{"formula": "Si-doped tetragonal HfO2 (P42/nmc) with 6.25% of the cation sites substituted", "case": "clamped to the polar phase's (001) plane at +1% biaxial strain, in its own lowest orientation, one quasi-random Hf30Si2O64 cell", "xc": "r2SCAN+rVV10", "remark": "the tetragonal cell is distorted, and is tetragonal only on average", "effective coordination number (ECN) of Si": 4.0, "d_mean(Si), bond length [Å]": 1.668, "effective coordination number (ECN) of Hf": 6.3, "d_mean(Hf), bond length [Å]": 2.118, "effective coordination number (ECN) of O": 2.9, "d_mean(O), bond length [Å]": 2.063}
{"formula": "polar orthorhombic (Pca21) Hf0.5Zr0.5O2 with Si on 6.25% of the cation sites", "case": "clamped to the polar phase's (001) plane at -1% biaxial strain, in its own lowest orientation, one quasi-random Hf15Zr15Si2O64 cell", "xc": "r2SCAN+rVV10", "effective coordination number (ECN) of Si": 5.3, "d_mean(Si), bond length [Å]": 1.798, "effective coordination number (ECN) of Hf": 6.4, "d_mean(Hf), bond length [Å]": 2.108, "effective coordination number (ECN) of Zr": 6.6, "d_mean(Zr), bond length [Å]": 2.129}
{"formula": "Si-doped tetragonal ZrO2 (P42/nmc) with 6.25% of the cation sites substituted", "case": "clamped to the polar phase's (001) plane at +2% biaxial strain, in its own lowest orientation, one quasi-random Zr30Si2O64 cell", "xc": "r2SCAN+rVV10", "remark": "the tetragonal cell is distorted, and is tetragonal only on average", "effective coordination number (ECN) of Si": 4.0, "d_mean(Si), bond length [Å]": 1.674, "effective coordination number (ECN) of Zr": 6.1, "d_mean(Zr), bond length [Å]": 2.135, "effective coordination number (ECN) of O": 2.8, "d_mean(O), bond length [Å]": 2.077}